{"formula": "hydroxylated α-cristobalite SiO2(101) (single silanols, 4.9 OH/nm²)", "case": "O atom (in C6H17HfN2O2; bonded to H, O and Hf; donating an H bond to O) of the adsorbed product of the step O-Hf(NEtMe)3* + H2O2 → O-Hf(NEtMe)2(OOH)* + HNEtMe (earlier: Hf(NEtMe)4 binds at O-H and loses NEtMe as HNEtMe), θ = 0.61 nm⁻²", "xc": "r²SCAN on r²SCAN+rVV10 geometries", "remark": "the product may have lower forms", "ground-state Bader charge of O [e]": -0.73}
{"formula": "amorphous HfO2 with 6.7 OH groups/nm²", "case": "surface O atom (bonded to H and 2 Hf; donating an H bond to O; 2.6 Å below the surface's top heavy atom)", "xc": "r²SCAN on r²SCAN+rVV10 geometries", "remark": "one small patch, and a learned potential made the glass", "ground-state Bader charge of O [e]": -1.34, "net Bader charge of the core-ionized oxygen atom, core-hole charge included [e]": -0.81}
{"formula": "sapphire (aluminium oxide)", "case": "O self-interstitial neighboring Cl at the O position (O_i–Cl_O), net charge +1 e", "xc": "DFT (r2SCAN)", "q_Bader(O) for one atom 2.5 Å from the defect center [e]": -1.66, "q_Bader(O) for one atom 2.8 Å from the defect center [e]": -1.67, "q_Bader(O) for one atom 2.9 Å from the defect center [e]": -1.65, "Al Bader charge averaged over 3 atoms located 3.0 Å from the center of the defect [e]": 2.50, "q_Bader(Al) for one atom 3.1 Å from the defect center [e]": 2.52, "q_Bader(O) for one atom 3.2 Å from the defect center [e]": -1.67}